Calculated properties

BeCd2ZnTe4 [I-4]
functional: DFT (r2SCAN)
density: 5.618 g/cc
mean NN distance: 2.583 angstrom
cell length a: 6.255 angstrom
unit-cell parameter c: 12.23 angstrom
average of the 4 shortest interatomic distances from the Be site: 2.470 angstrom

InGa4As2N2Sb [Cm]
functional: DFT (r2SCAN)
density: 5.908 g/cc
mean NN distance: 2.151 angstrom
cell length a: 12.68 angstrom
lattice constant b: 3.793 angstrom
unit-cell parameter c: 9.372 angstrom
angle β between the conventional lattice vectors a and c: 120.1 deg

Se₆Sn₂Zr [P3̄m1]
functional: r2SCAN+D3(BJ)
density: 5.688 g/cc
mean NN distance: 2.703 angstrom
cell length a: 3.811 angstrom
unit-cell parameter c: 18.62 angstrom
average of the 6 shortest interatomic distances from the Sn site: 2.708 angstrom

NbO₇Sc₂Si [Cm]
functional: DFT (r2SCAN)
density: 3.827 g/cc
mean NN distance: 1.805 angstrom
cell length a: 6.502 angstrom
lattice constant b: 8.752 angstrom
unit-cell parameter c: 5.026 angstrom
angle β between the conventional lattice vectors a and c: 101.5 deg

cubic scandium mononitride, -1.5% isotropic strain within the (110) plane
functional: DFT (r2SCAN)
density: 4.405 g/cc
mean NN distance: 2.215 angstrom
minimum distance from Sc to its nearest neighbors: 2.215 angstrom
maximum first-shell bond length around scandium: 2.240 angstrom
strain perpendicular to the (110) plane: 0.696 %
experimental value: unstrained ScN (B1, Fm-3m): density 4.21 g/cm³

CrHf₅ [P4/mmm]
functional: DFT (r2SCAN)
density: 12.56 g/cc
mean NN distance: 2.993 angstrom
cell length a: 3.200 angstrom
unit-cell parameter c: 12.19 angstrom
average Hf-site bond length (first coordination sphere): 3.166 angstrom

BaO₈PbTi₃ [Cm]
functional: hybrid DFT (HSE06)
density: 5.474 g/cc
mean NN distance: 1.991 angstrom
cell length a: 12.77 angstrom
lattice constant b: 6.049 angstrom
unit-cell parameter c: 5.141 angstrom
angle β between the conventional lattice vectors a and c: 109.8 deg

Be₂Cd₃Se₂Te₃ [R3m]
functional: DFT (r2SCAN)
density: 5.380 g/cc
mean NN distance: 2.561 angstrom
cell length a: 4.239 angstrom
unit-cell parameter c: 53.31 angstrom
average of the 4 shortest interatomic distances from the Be site: 2.511 angstrom

Ti3Mo2WB6 [C2]
functional: DFT (r2SCAN)
density: 7.886 g/cc
mean NN distance: 2.079 angstrom
cell length a: 6.915 angstrom
lattice constant b: 8.419 angstrom
unit-cell parameter c: 4.416 angstrom
angle β between the conventional lattice vectors a and c: 106.9 deg

BaCuGaZn [R3m]
functional: DFT (r2SCAN)
density: 5.934 g/cc
mean NN distance: 2.704 angstrom
cell length a: 4.310 angstrom
unit-cell parameter c: 17.53 angstrom
average of the 6 shortest interatomic distances from the Ga site: 2.531 angstrom

molybdic oxide [P6₃22]
functional: DFT (r2SCAN)
density: 5.076 g/cc
mean NN distance: 1.903 angstrom
cell length a: 4.912 angstrom
unit-cell parameter c: 4.506 angstrom
average of the 6 shortest interatomic distances from the Mo site: 1.903 angstrom
experimental value: MoO3 (orthorhombic, Pnma): density 4.692 g/cm³

LiNa₃Te₂ [P4̄m2]
functional: DFT (r2SCAN)
density: 3.065 g/cc
mean NN distance: 3.061 angstrom
cell length a: 5.022 angstrom
unit-cell parameter c: 7.113 angstrom
average of the 8 shortest interatomic distances from the Te site: 3.078 angstrom